We ran GGA-PBEsol on monoclinic LuGaO<sub>3</sub> in C2/m and found that its bulk elastic modulus is 140 GPa. When monoclinic ordered Mg<sub>0.5</sub>Zn<sub>0.5</sub>Cl<sub>2</sub> in C2/m is calculated with LDA, the bulk elastic modulus is 29 GPa. We ran GGA-PBEsol on rhombohedral BiMnO<sub>3</sub> in R3c and found that its bulk elastic modulus is 130 GPa. We ran PET-OMat-S (machine-learned potential) on orthorhombic ordered Hf<sub>0.5</sub>Ti<sub>0.5</sub>GeSi in F222 and found that its bulk elastic modulus is 121 GPa.